Calculations on an N atom (in C9H17N2O3Zr; bonded to 2 C and Zr; accepting an H bond from O; one of 2 alike) of the adsorbed product of the step O-Zr(C5H5)(NMe2)2* + O3 → O-Zr(C5H5)(NMe2)(NMeCH2-OOOH)* (earlier: ZrCp(NMe2)3 binds at O-H and loses NMe2 as HNMe2) on (101) face of alpha-cristobalite SiO2 carrying 4.9 hydroxyls per square nanometre as single silanols (0.61 nm⁻² coverage) with r²SCAN+rVV10 (remark: the product may have lower forms) yield a bonded N–C distance of 1.46 angstrom, a bonded N–Zr distance of 2.13 angstrom, a d(H···A) of the H-bond accepted from O of 1.57 angstrom and a z coordinate relative to the highest non-hydrogen atom of the slab without adsorbate of 2.0 angstrom.